β-Si3N4(0001) with 6.0 NH2 and 6.0 NH per nm², band of the antisymmetric N-H stretch of weakly hydrogen-bonded NH2 bonded to Si (2 modes per cell) at the reacting site before the step N-H* + SiMe3Cl → N-SiMe2Cl* + CH4, 1.5 nm² cell by rev-vdW-DF2 (remark: not checked against measurements) -> infrared band strength per cell for out-of-plane polarisation 7.3 km/mol
α-cristobalite SiO2(101) with a single-silanol density of 4.9 nm⁻², band of the Hf-O stretch of OH bonded to Hf (mixed with the motion of the slab's own bonds; the highest in wavenumber of 3 such; one mode per cell) at the reacting site before the step Hf-O-H* + ZrCl4 → Hf-O-ZrCl3* + HCl (earlier: HfCl4 binds at O-H and loses Cl as HCl, then H2O replaces the grafted group's Cl with OH, releasing HCl (three times)), simulation cell of 1.6 nm² by r²SCAN+rVV10 (remark: not checked against measurements; less sure, as it couples to atoms that were held) -> infrared band strength per cell for out-of-plane polarisation 66 km/mol
clean Si(111)-2×2 with adatoms, band of the Si-H stretch of SiH bonded to four Si (one mode per cell) at the reacting site after the step SnH4(g) → SnH3* + H* (at an adatom and the nearest rest atom (bare Si and bare Si)), simulation cell of 1.5 nm² by rev-vdW-DF2 (remark: not checked against measurements; the product may have lower forms) -> infrared band strength per cell for out-of-plane polarisation 48 km/mol
Ge(100)-(2×1) with coadsorbed OH and H (one pair per dimer, all OH along one edge of the dimer row), band of the C-C stretch of CH3 bonded to C (mixed with the N-C stretch of CH3 bonded to N; rock of CH3 bonded to C; the lower in wavenumber of 2 such; one mode per cell) at the reacting site after the step O-H* + Hf(NEtMe)4 → O-Hf(NEtMe)3* + HNEtMe, simulation cell of 1.3 nm² by r²SCAN+rVV10 (remark: not checked against measurements; this method's intensities are noisy on Si and Ge, and weak ones by twofold or more; the product may have lower forms) -> infrared band strength per cell for out-of-plane polarisation 4.8 km/mol